We ran DFT-r2SCAN on triclinic AgBi$_{11}$Ta$_{4}$O$_{28}$ in #1 and found that its mass density is 9.09 g/cm^3, its decomposition energy ΔE$_{d}$ (compound minus competing phases) is 22 meV/atom and its cohesive energy per atom is 5.00 eV per atom.

We ran DFT-r2SCAN on orthorhombic Sc$_{3}$SeS$_{2}$ in #71 and found that its mass density is 4.14 g/cm^3, its decomposition energy ΔE$_{d}$ (compound minus competing phases) is 53 meV/atom, its cohesive energy per atom is 5.42 eV per atom and its DOS at the Fermi level is 0.53 per eV per atom.

We ran DFT-r2SCAN on Na2Ir3O8 in C2/m and found that its mass density is 7.30 g/cm^3 and its cohesive energy per atom is 4.65 eV per atom.

When rhombohedral RbScTe$_{2}$ in #166 is calculated with r2SCAN+rVV10, the mass density is 4.76 g/cm^3, the decomposition energy ΔE$_{d}$ (compound minus competing phases) is -58 meV/atom and the cohesive energy per atom is 3.99 eV per atom.

We ran r2SCAN+rVV10 on C15 LaRu$_{2}$ and found that its mass density is 10.11 g/cm^3, its cohesive energy per atom is 5.94 eV per atom and its DOS at the Fermi level is 0.959 per eV per atom.

When hexagonal LiAlSi$_{2}$O$_{3}$N$_{2}$ in #194 is calculated with DFT-r2SCAN, the mass density is 3.22 g/cm^3, the decomposition energy ΔE$_{d}$ (compound minus competing phases) is 312 meV/atom and the cohesive energy per atom is 5.66 eV per atom.

We ran DFT-r2SCAN on orthorhombic CdIn$_{3}$GeN$_{5}$ in #17 and found that its mass density is 6.84 g/cm^3, its decomposition energy ΔE$_{d}$ (compound minus competing phases) is 24 meV/atom and its cohesive energy per atom is 3.69 eV per atom.

We ran r2SCAN+rVV10 on trigonal Nb$_{2}$CTeSe in #150 and found that its mass density is 7.02 g/cm^3, its decomposition energy ΔE$_{d}$ (compound minus competing phases) is 11 meV/atom, its cohesive energy per atom is 6.06 eV per atom and its DOS at the Fermi level is 0.19 per eV per atom.